Computed values

- B3 BeSe: HSE06 electron effective mass m* 0.33 m_0
- Fr2AsOF5 in I4mm, under uniaxial strain of -2.4% in the [110] direction, other dimensions fixed: HISS electron effective mass m* 0.55 m_0
- ZnAlNO in Pmc21: LDA electron effective mass m* 0.26 m_0
- MgPb4SSe4 in I4/m, at 6 GPa: HSE06 electron effective mass m* 0.20 m_0
- ZrTiGe2O8 in I-4, biaxially strained by +1.2% in the (001) plane: optB86b-vdW (remark: doubtful) electron effective mass m* 7.16 m_0
- Be2SnGePAs3 in P1, at 1 GPa: PBEsol electron effective mass m* 0.30 m_0
- demicheleite-(I) (BiSI): rev-vdW-DF2 electron effective mass m* 0.33 m_0
- BaHfBi2O8 in C2/m: mBEEF electron effective mass m* 0.36 m_0
- C4H10N2O4 in Pccn, biaxially strained by -1% in the (010) plane: r²SCAN+D3(BJ)-ATM electron effective mass m* 3.06 m_0
- BeAg2SnS4 in I-42m: LDA (remark: doubtful: the gap is so narrow that the bands may be inverted) electron effective mass m* 0.09 m_0
- C3H6N8 in P-1, at 1 GPa: r²SCAN+D3(BJ)-ATM (remark: doubtful) electron effective mass m* 4.32 m_0
- Se2S in P1, -3.6% (001) biaxial strain, out-of-plane dimension fixed: rev-vdW-DF2 electron effective mass m* 0.25 m_0
- Ba2SrPbS4 in P2/m: HSE06 (remark: doubtful) electron effective mass m* 0.47 m_0
- Na4Li4HfTiO8 in P-1: SCAN (remark: doubtful) electron effective mass m* 2.19 m_0
- Cs2SiH6 in Fm-3m, -2% [001] uniaxial strain: HSE06 electron effective mass m* 0.43 m_0
- AsCl5 in C2/m, at 2 GPa: rev-vdW-DF2 electron effective mass m* 0.39 m_0